Relaxed structures from a DFT study of Al on Si's site next to a vacancy of C in SiC (F-43m)

They can include metastable forms and reference structures, such as a clean host or a free molecule. Learned potentials proposed many of the starting structures, and made any amorphous part.

A periodic cell (AlC127Si127, net moment 1 μB), relaxed in DD-r2SCAN (15.3% exact exchange):
255
Lattice="-8.6887 8.6887 8.6887 8.6887 -8.6887 8.6887 8.6887 8.6887 -8.6887" pbc="T T T"
C 7.587 7.587 -7.543
Si 8.672 6.508 -6.506
Si 6.508 8.672 -6.506
C 7.6 5.419 -5.415
C 5.418 7.601 -5.415
C 9.753 7.584 -5.397
C 7.583 9.754 -5.397
Si 8.688 4.339 -4.338
Si 6.512 6.512 -4.339
Si 10.859 6.507 -4.328
Si 4.338 8.688 -4.338
Si 8.675 8.676 -4.315
Si 6.506 10.86 -4.328
C 7.603 3.254 -3.255
C 11.946 3.26 -3.258
C 5.428 5.428 -3.256
C 3.259 11.947 -3.258
C 9.772 5.425 -3.247
C 7.594 7.594 -3.241
C 5.424 9.773 -3.247
Si 8.688 2.169 -2.171
Si 13.036 2.173 -2.173
Si 6.517 4.343 -2.173
Si 10.862 4.341 -2.166
Si 4.343 6.518 -2.173
Si 8.687 6.511 -2.162
Si 6.511 8.687 -2.162
Si 4.34 10.862 -2.166
Si 2.173 13.036 -2.173
C 11.949 1.086 -1.087
C 5.43 3.257 -1.091
C 9.774 3.255 -1.083
C 3.256 5.431 -1.091
C 7.6 5.426 -1.081
C 5.426 7.601 -1.081
C 9.774 7.601 -1.081
C 3.254 9.775 -1.083
C 7.601 9.774 -1.081
C 1.085 11.95 -1.087
Si 2.191 2.191 -0.1
Al 0.022 0.023 -0.014
Si 4.333 0.012 -0.006
Si 8.688 0.001 -0.002
Si 13.039 0.002 0
Si 6.515 2.172 -0.002
Si 10.863 2.17 0
Si 15.208 2.166 -0.013
Si 0.012 4.334 -0.006
Si 4.34 4.341 -0.011
Si 8.688 4.341 0.003
Si 13.034 4.342 0
Si 2.171 6.515 -0.002
Si 6.513 6.513 0.002
Si 10.861 6.514 0.003
Si 0 8.688 -0.002
Si 4.34 8.688 0.003
Si 8.687 8.687 0.004
Si 2.169 10.863 0
Si 6.514 10.862 0.003
Si 0.001 13.04 0
Si 4.341 13.034 0
Si 2.166 15.208 -0.013
C 7.598 -1.081 1.084
C 11.949 -1.083 1.086
C 3.206 -1.038 1.087
C 5.423 1.088 1.084
C 9.774 1.086 1.085
C 14.124 1.085 1.089
C -1.039 3.207 1.087
C 3.243 3.243 1.075
C 7.599 3.256 1.087
C 11.949 3.255 1.086
C 1.087 5.424 1.084
C 5.424 5.424 1.085
C 9.774 5.428 1.087
C -1.082 7.599 1.084
C 3.255 7.6 1.087
C 7.599 7.6 1.087
C 1.085 9.775 1.085
C 5.427 9.775 1.087
C -1.084 11.949 1.086
C 3.255 11.949 1.086
C 1.084 14.125 1.089
Si 4.321 -2.151 2.177
Si 8.686 -2.166 2.168
Si 13.034 -2.171 2.173
Si 2.119 0.013 2.247
Si 6.512 0.004 2.17
Si 10.862 0.003 2.17
Si 0.012 2.119 2.247
Si 4.337 2.172 2.165
Si 8.688 2.171 2.172
Si 13.036 2.168 2.171
Si -2.152 4.321 2.177
Si 2.171 4.338 2.165
Si 6.513 4.343 2.172
Si 10.862 4.34 2.171
Si 0.003 6.513 2.17
Si 4.342 6.514 2.172
Si 8.687 6.514 2.173
Si -2.166 8.687 2.168
Si 2.17 8.688 2.172
Si 6.514 8.688 2.173
Si 0.002 10.863 2.17
Si 4.34 10.862 2.171
Si -2.171 13.034 2.173
Si 2.167 13.037 2.171
C 7.597 -3.248 3.25
C -3.248 7.598 3.25
C 3.251 -3.252 3.26
C 11.946 -3.256 3.255
C 5.421 -1.078 3.257
C 9.773 -1.08 3.254
C 3.245 1.101 3.263
C 7.599 1.087 3.258
C 11.947 1.087 3.26
C 1.1 3.246 3.263
C -3.252 3.251 3.26
C 5.422 3.256 3.256
C 9.774 3.256 3.256
C -1.079 5.422 3.257
C 3.255 5.423 3.256
C 7.6 5.429 3.258
C 1.086 7.599 3.258
C 5.428 7.6 3.258
C -1.081 9.774 3.254
C 3.255 9.774 3.256
C -3.256 11.947 3.255
C 1.086 11.948 3.26
Si 4.342 -4.342 4.343
Si 6.512 -2.169 4.342
Si 10.86 -2.165 4.337
Si 4.341 -0.002 4.349
Si 8.687 0.001 4.344
Si 6.513 2.174 4.345
Si 10.86 2.173 4.344
Si -4.342 4.342 4.343
Si -0.003 4.341 4.35
Si 4.345 4.345 4.348
Si 8.689 4.344 4.342
Si -2.17 6.513 4.342
Si 2.173 6.514 4.345
Si 6.519 6.52 4.347
Si 0.001 8.688 4.344
Si 4.343 8.689 4.342
Si -2.166 10.861 4.337
Si 2.172 10.861 4.344
Si 2.175 2.176 4.367
C 5.428 -3.255 5.429
C 9.773 -3.248 5.415
C 3.256 -1.086 5.435
C 7.599 -1.086 5.43
C 11.942 -1.085 5.434
C 1.084 1.084 5.44
C 5.426 1.087 5.431
C 9.773 1.087 5.43
C -1.086 3.256 5.435
C 3.261 3.261 5.441
C 7.6 3.26 5.43
C -3.255 5.428 5.429
C 1.087 5.426 5.431
C 5.432 5.432 5.431
C 9.777 5.427 5.422
C -1.086 7.6 5.43
C 3.26 7.601 5.43
C 7.606 7.607 5.43
C -3.248 9.774 5.415
C 1.086 9.773 5.43
C 5.426 9.777 5.422
Si 6.515 -4.346 6.512
Si 10.866 -4.33 6.492
Si 4.345 -2.173 6.52
Si 8.689 -2.174 6.514
Si 2.172 -0.001 6.526
Si 6.516 -0.001 6.518
Si 10.857 0 6.518
Si -0.002 2.172 6.526
Si 4.347 2.175 6.524
Si 8.688 2.175 6.516
Si -2.174 4.345 6.52
Si 2.174 4.348 6.524
Si 6.521 4.353 6.521
Si -4.346 6.516 6.512
Si -0.001 6.516 6.518
Si 4.352 6.522 6.521
Si 8.704 6.527 6.518
Si -2.175 8.689 6.514
Si 2.174 8.688 6.516
Si 6.526 8.705 6.518
Si -4.33 10.867 6.492
C 7.577 -7.537 7.562
C 5.426 -5.422 7.605
C 9.771 -5.404 7.559
C 3.258 -3.258 7.606
C 7.605 -3.267 7.604
C 5.433 -1.09 7.605
C 9.773 -1.088 7.602
C 3.26 1.086 7.607
C 7.602 1.086 7.602
C -3.258 3.258 7.606
C 1.085 3.261 7.607
C 5.434 3.262 7.605
C -5.423 5.426 7.605
C -1.09 5.433 7.605
C 3.261 5.435 7.605
C 7.609 5.441 7.605
C -7.538 7.577 7.561
C -3.267 7.606 7.604
C 1.086 7.603 7.602
C 5.44 7.61 7.605
C -5.404 9.772 7.559
C -1.089 9.773 7.602
Si 6.522 -2.179 8.688
Si 4.348 -0.002 8.691
Si 2.173 2.173 8.692
Si 6.519 2.175 8.69
Si -0.003 4.348 8.691
Si 4.348 4.349 8.691
Si -2.179 6.523 8.688
Si 2.174 6.52 8.69
Si 6.532 6.533 8.703
C 5.448 -3.276 9.775
C 3.264 -1.092 9.775
C 1.085 1.086 9.775
C 5.434 1.086 9.774
C -1.093 3.265 9.775
C 3.26 3.26 9.774
C -3.277 5.448 9.775
C 1.085 5.435 9.774
C 5.432 5.433 9.775
Si 4.355 -2.182 10.859
Si 2.174 -0.003 10.86
Si -0.003 2.175 10.86
Si 4.346 2.173 10.858
Si 2.172 4.347 10.858
Si -2.183 4.355 10.859
C 3.263 -3.264 11.942
C 1.087 -1.088 11.944
C -1.088 1.087 11.943
C 3.261 1.086 11.941
C -3.265 3.264 11.942
C 1.085 3.262 11.941
Si 2.176 -2.176 13.026
Si 0.001 0.002 13.031
Si 4.353 -0.003 13.02
Si -2.176 2.177 13.026
Si 2.172 2.173 13.026
Si 4.346 4.347 13.026
Si -0.004 4.354 13.02
C 3.274 -1.089 14.097
C 1.089 1.089 14.111
C -1.09 3.274 14.097
C 3.262 3.262 14.107
Si 2.183 -0.012 15.182
Si -0.012 2.184 15.182

A periodic cell (AlC127Si127, charge +1), relaxed in r2SCAN:
255
Lattice="-8.7134 8.7134 8.7134 8.7134 -8.7134 8.7134 8.7134 8.7134 -8.7134" pbc="T T T"
Si 8.703 6.545 -6.525
C 5.445 7.625 -5.446
C 7.625 9.8 -5.447
Si 4.356 4.356 -4.357
Si 8.711 4.356 -4.352
Si 6.533 6.536 -4.355
Si 4.356 8.712 -4.356
C 3.266 3.268 -3.268
C 7.623 3.267 -3.268
C 11.98 3.267 -3.267
C 5.446 5.445 -3.269
C 9.801 5.446 -3.267
C 3.268 7.624 -3.267
C 7.623 7.625 -3.267
C 5.445 9.804 -3.267
C 3.278 11.988 -3.261
Si 4.357 2.179 -2.179
Si 8.714 2.18 -2.177
Si 13.069 2.178 -2.176
Si 2.178 4.356 -2.179
Si 6.534 4.356 -2.178
Si 10.892 4.358 -2.175
Si 4.356 6.533 -2.179
Si 8.712 6.535 -2.176
Si 2.177 8.707 -2.179
Si 6.533 8.712 -2.178
Si 4.356 10.879 -2.179
C 3.266 1.089 -1.088
C 7.629 1.095 -1.086
C 11.98 1.089 -1.089
C 1.088 3.268 -1.089
C 5.446 3.268 -1.089
C 9.803 3.269 -1.089
C 3.268 5.446 -1.09
C 7.623 5.446 -1.089
C 1.088 7.624 -1.089
C 5.444 7.624 -1.09
C 3.266 9.801 -1.089
C 1.094 11.987 -1.079
Si -0.008 0.008 0.009
Si 4.373 0.016 0
Si 8.715 0.002 0.002
Si 2.18 2.182 -0.002
Si 6.536 2.181 0.002
Si 10.891 2.179 0
Si 0 4.358 0
Si 4.357 4.356 0
Si 8.713 4.357 0
Si 2.178 6.533 -0.001
Si 6.533 6.533 -0.001
Si -0.002 8.71 0.001
Si 4.356 8.707 0.001
Si 2.177 10.876 0.001
Si 4.413 13.01 0.06
Si 2.118 15.305 0.06
C 7.635 -1.089 1.102
C 11.98 -1.088 1.091
C 1.09 1.088 1.088
C 5.445 1.101 1.102
C 9.804 1.091 1.092
C 14.158 1.085 1.086
C -1.088 3.266 1.087
C 3.267 3.268 1.09
C 7.625 3.27 1.092
C 11.98 3.267 1.089
C 1.09 5.446 1.088
C 5.446 5.446 1.091
C 9.801 5.446 1.089
C -1.09 7.625 1.09
C 3.267 7.624 1.09
C 7.619 7.624 1.086
C 1.088 9.804 1.089
C 5.443 9.804 1.088
C -1.089 11.981 1.089
C 3.256 11.987 1.084
C 1.094 14.149 1.084
C -1.089 16.336 1.088
Si 4.356 -2.178 2.191
Si 8.719 -2.177 2.182
Si 13.067 -2.178 2.179
Si 2.169 0.008 2.186
Si 6.537 0.003 2.179
Si 10.89 0 2.179
Si 15.244 0.002 2.18
Si -0.002 2.181 2.179
Si 4.357 2.185 2.182
Si 8.712 2.178 2.176
Si 13.071 2.176 2.172
Si -2.177 4.355 2.176
Si 2.178 4.358 2.178
Si 6.534 4.356 2.179
Si 10.893 4.36 2.175
Si 0.001 6.534 2.177
Si 4.355 6.533 2.179
Si 8.709 6.537 2.172
Si -2.181 8.712 2.182
Si 2.176 8.71 2.18
Si 6.536 8.71 2.18
Si -0.004 10.889 2.181
Si 4.365 10.883 2.188
Si 2.177 13.07 2.195
C 3.266 -3.267 3.269
C 7.62 -3.265 3.265
C 11.98 -3.268 3.268
C 1.09 -1.091 3.267
C 5.445 -1.089 3.266
C 9.806 -1.089 3.272
C 3.269 1.087 3.265
C 7.625 1.091 3.27
C 11.982 1.092 3.271
C 1.09 3.266 3.266
C 5.445 3.272 3.272
C 9.803 3.269 3.269
C 14.158 3.255 3.256
C -1.084 5.444 3.262
C 3.266 5.446 3.268
C 7.626 5.448 3.271
C -3.271 7.622 3.272
C 1.087 7.625 3.268
C 5.445 7.625 3.268
C 9.789 7.624 3.256
C -1.091 9.802 3.268
C 3.265 9.805 3.265
C 7.621 9.804 3.266
C -3.268 11.98 3.268
C 1.088 11.981 3.267
C -1.088 14.158 3.265
Si 10.882 2.172 4.349
Si 8.705 4.348 4.349
Si -4.34 4.357 4.341
Si 4.356 -4.357 4.364
Si 8.712 -4.358 4.357
Si 2.177 -2.178 4.364
Si 6.533 -2.178 4.359
Si 10.892 -2.18 4.358
Si -0.002 0.002 4.36
Si 4.356 0 4.359
Si 8.711 -0.003 4.355
Si -2.176 2.178 4.354
Si 2.176 2.178 4.357
Si 6.531 2.177 4.355
Si 0.002 4.355 4.355
Si 4.354 4.358 4.358
Si -2.178 6.525 4.356
Si 2.176 6.535 4.357
Si 6.532 6.535 4.358
Si -0.004 8.711 4.359
Si 4.357 8.712 4.358
Si -2.181 10.889 4.359
Si 2.176 10.891 4.361
C 7.619 -5.442 5.446
C 5.444 -3.266 5.447
C 9.8 -3.267 5.445
C 3.268 -1.09 5.447
C 7.623 -1.089 5.446
C 1.092 1.085 5.446
C 5.445 1.089 5.446
C 9.803 1.09 5.448
C -1.078 3.255 5.446
C 3.267 3.267 5.445
C 7.624 3.269 5.448
C -3.233 5.383 5.411
C 1.088 5.446 5.445
C 5.444 5.447 5.447
C -1.094 7.622 5.449
C 3.266 7.626 5.445
C 7.625 7.624 5.446
C -3.271 9.799 5.449
C 1.087 9.803 5.446
C 5.445 9.803 5.446
C 9.809 5.458 5.453
Si 8.709 -6.528 6.534
Si 6.533 -4.355 6.537
Si 4.356 -2.177 6.538
Si 8.712 -2.18 6.536
Si 2.179 -0.001 6.537
Si 6.533 -0.001 6.534
Si 0.006 2.176 6.534
Si 4.354 2.178 6.536
Si 8.703 2.169 6.526
Si 10.831 4.297 6.478
Si -2.163 4.357 6.518
Si 2.177 4.357 6.534
Si 6.527 4.356 6.535
Si -0.001 6.536 6.534
Si 4.353 6.536 6.535
Si 8.7 6.536 6.535
Al -4.317 6.576 6.495
Si -2.178 8.715 6.545
Si 2.176 8.714 6.535
Si 6.532 8.713 6.535
C 5.446 -5.447 7.624
C 3.268 -3.266 7.625
C 7.623 -3.267 7.625
C 1.087 -1.088 7.624
C 5.446 -1.088 7.625
C -1.093 1.092 7.622
C 3.267 1.089 7.625
C 7.626 1.092 7.626
C -3.275 3.275 7.613
C 1.089 3.267 7.624
C 5.444 3.267 7.624
C -1.091 5.446 7.625
C 3.266 5.447 7.623
C 7.622 5.446 7.625
C 1.088 7.625 7.625
C 5.444 7.624 7.623
C -3.233 7.66 7.687
Si 6.534 -6.535 8.715
Si 4.357 -4.356 8.715
Si 2.178 -2.177 8.714
Si 6.534 -2.178 8.715
Si -0.001 0 8.715
Si 4.356 0.001 8.715
Si -2.171 2.172 8.722
Si 2.178 2.18 8.713
Si 6.53 2.178 8.715
Si 0.002 4.359 8.711
Si 4.353 4.358 8.713
Si 8.696 4.356 8.714
Si 2.177 6.536 8.713
Si 6.527 6.536 8.714
Si -2.163 6.553 8.713
Si 4.354 8.713 8.712
C 5.446 -3.268 9.803
C 3.266 -1.088 9.803
C 1.086 1.091 9.801
C 5.446 1.089 9.804
C -1.092 3.269 9.801
C 3.267 3.269 9.801
C 1.089 5.446 9.803
C 5.444 5.446 9.803
C -3.275 5.458 9.796
C -5.435 7.618 9.796
Si 4.357 -2.177 10.892
Si 2.176 0.002 10.889
Si 0.001 2.178 10.893
Si 4.355 2.18 10.89
Si -2.171 4.348 10.899
Si 2.178 4.357 10.891
Si 6.53 4.356 10.893
C 3.266 -3.268 11.982
C 3.264 1.096 11.975
C -3.27 3.269 11.98
C 1.086 3.27 11.98
Si 2.178 -2.161 13.054
Si -0.001 0.003 13.067
Si 4.346 0.001 13.069
Si -2.178 2.177 13.074
Si 2.176 2.181 13.068
C 3.204 -1.054 14.124
C 1.076 1.101 14.16
Si 2.178 0.016 15.231
C 1.095 -1.096 16.326
C -1.088 1.087 16.336

A periodic cell (AlC127Si127, net moment 1 μB), relaxed in r2SCAN:
255
Lattice="-8.7134 8.7134 8.7134 8.7134 -8.7134 8.7134 8.7134 8.7134 -8.7134" pbc="T T T"
C 7.609 7.609 -7.565
Si 8.696 6.527 -6.526
Si 6.526 8.697 -6.526
C 7.622 5.434 -5.431
C 5.433 7.623 -5.431
C 9.782 7.605 -5.414
C 7.604 9.782 -5.414
Si 8.712 4.351 -4.35
Si 6.53 6.531 -4.352
Si 4.351 8.713 -4.35
Si 10.891 6.525 -4.341
Si 8.701 8.701 -4.329
Si 6.525 10.891 -4.341
C 7.625 3.263 -3.264
C 11.98 3.269 -3.268
C 5.443 5.444 -3.265
C 9.8 5.44 -3.257
C 7.616 7.616 -3.251
C 5.44 9.801 -3.257
C 3.269 11.981 -3.268
Si 8.713 2.176 -2.177
Si 13.072 2.179 -2.179
Si 6.536 4.356 -2.179
Si 10.892 4.353 -2.173
Si 4.355 6.536 -2.179
Si 8.711 6.53 -2.169
Si 6.529 8.712 -2.169
Si 4.352 10.893 -2.173
Si 2.179 13.073 -2.179
C 11.983 1.089 -1.09
C 5.446 3.266 -1.094
C 9.802 3.264 -1.086
C 3.266 5.446 -1.094
C 7.622 5.442 -1.084
C 5.441 7.623 -1.084
C 9.802 7.623 -1.084
C 3.264 9.803 -1.086
C 7.622 9.802 -1.084
Si 2.195 2.195 -0.097
Al 0.027 0.028 -0.009
Si 4.347 0.012 -0.007
Si 8.712 0.001 -0.002
Si 13.076 0.002 0
Si 6.533 2.178 -0.002
Si 10.894 2.176 0
Si 15.25 2.173 -0.013
Si 0.011 4.347 -0.006
Si 4.352 4.353 -0.011
Si 8.713 4.353 0.003
Si 13.07 4.355 0
Si 2.178 6.534 -0.002
Si 6.531 6.532 0.002
Si 10.892 6.533 0.003
Si 0 8.713 -0.002
Si 4.353 8.713 0.003
Si 8.712 8.712 0.004
Si 2.175 10.894 0
Si 6.532 10.892 0.003
Si 0.001 13.077 0
Si 4.354 13.071 0
Si 2.173 15.251 -0.013
C 7.62 -1.085 1.087
C 11.983 -1.086 1.089
C 3.219 -1.045 1.09
C 5.439 1.091 1.087
C 9.802 1.089 1.088
C 14.164 1.088 1.092
C -1.045 3.22 1.09
C 3.252 3.252 1.079
C 7.621 3.265 1.09
C 11.982 3.265 1.089
C 1.09 5.44 1.087
C 5.439 5.44 1.088
C 9.802 5.443 1.09
C -1.085 7.621 1.087
C 3.264 7.622 1.09
C 7.621 7.622 1.09
C 1.088 9.802 1.088
C 5.443 9.803 1.09
C -1.087 11.983 1.089
C 3.264 11.983 1.089
C 1.088 14.165 1.092
Si 4.335 -2.159 2.184
Si 8.711 -2.172 2.174
Si 13.071 -2.177 2.179
Si 6.531 0.004 2.176
Si 10.893 0.002 2.176
Si 4.35 2.178 2.171
Si 8.713 2.177 2.178
Si 13.073 2.174 2.177
Si -2.16 4.336 2.184
Si 2.177 4.351 2.171
Si 6.532 4.355 2.178
Si 10.893 4.353 2.177
Si 0.003 6.532 2.176
Si 4.355 6.532 2.178
Si 8.712 6.533 2.179
Si -2.173 8.712 2.174
Si 2.177 8.713 2.178
Si 6.533 8.713 2.179
Si 0.002 10.894 2.176
Si 4.352 10.893 2.177
Si -2.178 13.071 2.179
Si 2.173 13.074 2.177
Si 2.129 0.008 2.251
Si 0.008 2.13 2.252
C 3.261 -3.262 3.269
C 7.619 -3.257 3.259
C 11.98 -3.265 3.264
C 5.437 -1.082 3.266
C 9.801 -1.084 3.263
C 3.255 1.103 3.272
C 7.62 1.09 3.267
C 11.981 1.09 3.269
C -3.262 3.261 3.269
C 1.102 3.255 3.272
C 5.438 3.265 3.265
C 9.801 3.265 3.266
C -1.082 5.438 3.266
C 3.264 5.438 3.265
C 7.621 5.444 3.267
C -3.258 7.62 3.259
C 1.089 7.621 3.267
C 5.444 7.622 3.267
C -1.084 9.802 3.263
C 3.265 9.802 3.266
C -3.266 11.981 3.264
C 1.089 11.982 3.269
Si 10.891 -2.172 4.35
Si -2.172 10.892 4.35
Si 4.354 -4.354 4.356
Si 6.531 -2.176 4.354
Si 4.353 -0.003 4.362
Si 8.712 0.001 4.356
Si 2.181 2.181 4.379
Si 6.532 2.18 4.357
Si 10.891 2.179 4.356
Si -4.355 4.355 4.356
Si -0.003 4.354 4.362
Si 4.357 4.357 4.36
Si 8.714 4.356 4.355
Si -2.176 6.532 4.354
Si 2.179 6.533 4.357
Si 6.538 6.538 4.36
Si 0.001 8.713 4.356
Si 4.356 8.714 4.355
Si 2.178 10.892 4.356
C 5.443 -3.264 5.444
C 9.801 -3.257 5.431
C 7.621 -1.089 5.445
C 11.976 -1.088 5.449
C 5.441 1.091 5.447
C 9.801 1.09 5.446
C 7.622 3.269 5.446
C -3.265 5.444 5.444
C 1.09 5.442 5.447
C 5.447 5.448 5.447
C 9.804 5.443 5.438
C -1.09 7.622 5.445
C 3.269 7.622 5.446
C 7.628 7.629 5.446
C -3.258 9.802 5.431
C 1.089 9.801 5.446
C 5.442 9.805 5.438
C 3.265 -1.089 5.451
C 1.087 1.087 5.455
C -1.089 3.266 5.451
C 3.27 3.27 5.455
Si 6.534 -4.358 6.53
Si 10.897 -4.343 6.512
Si 4.357 -2.18 6.539
Si 8.713 -2.18 6.532
Si 2.178 -0.001 6.544
Si 6.534 -0.001 6.536
Si 10.888 0 6.536
Si -0.002 2.179 6.544
Si 4.359 2.181 6.543
Si 8.712 2.181 6.535
Si -2.18 4.358 6.539
Si 2.18 4.36 6.543
Si 6.54 4.365 6.539
Si -4.358 6.534 6.53
Si -0.001 6.535 6.536
Si 4.364 6.541 6.539
Si 8.729 6.546 6.537
Si -2.181 8.714 6.532
Si 2.18 8.713 6.535
Si 6.545 8.729 6.537
Si -4.343 10.898 6.512
C 7.598 -7.559 7.584
C 5.441 -5.437 7.627
C 9.798 -5.419 7.582
C 3.267 -3.267 7.628
C 7.627 -3.275 7.625
C 5.448 -1.092 7.627
C 9.8 -1.091 7.624
C 3.269 1.089 7.628
C 7.624 1.09 7.623
C -3.267 3.267 7.628
C 1.088 3.27 7.628
C 5.45 3.271 7.626
C 9.802 3.27 7.623
C -5.438 5.441 7.627
C -1.093 5.449 7.627
C 3.271 5.45 7.626
C 7.631 5.457 7.626
C -7.559 7.599 7.584
C -3.276 7.627 7.625
C 1.089 7.624 7.623
C 5.456 7.632 7.626
C -5.42 9.799 7.581
C -1.092 9.801 7.624
Si 6.541 -2.185 8.713
Si 4.36 -0.002 8.716
Si 2.179 2.179 8.717
Si 6.538 2.181 8.714
Si -0.003 4.361 8.716
Si 4.361 4.361 8.716
Si -2.185 6.541 8.713
Si 2.18 6.538 8.714
Si 6.551 6.552 8.727
C 5.462 -3.284 9.803
C 3.273 -1.095 9.803
C 1.088 1.089 9.803
C 5.449 1.089 9.802
C -1.096 3.274 9.803
C 3.269 3.269 9.802
C 1.088 5.45 9.802
C 5.448 5.449 9.803
C -3.285 5.463 9.803
Si 4.366 -2.188 10.891
Si 2.18 -0.003 10.891
Si -0.003 2.181 10.891
Si 4.358 2.179 10.889
Si -2.188 4.367 10.891
Si 2.178 4.359 10.889
C 3.272 -3.273 11.976
C 1.09 -1.091 11.978
C -1.091 1.09 11.978
C 3.27 1.089 11.976
C -3.274 3.272 11.976
C 1.088 3.271 11.976
Si 2.182 -2.182 13.064
Si 0.001 0.002 13.068
Si 4.365 -0.003 13.058
Si -2.182 2.183 13.064
Si 2.178 2.179 13.063
Si -0.003 4.366 13.058
Si 4.358 4.359 13.063
C 3.283 -1.092 14.137
C -1.093 3.283 14.137
C 3.271 3.271 14.147
C 1.092 1.092 14.152
Si 2.189 -0.012 15.227
Si -0.013 2.19 15.227
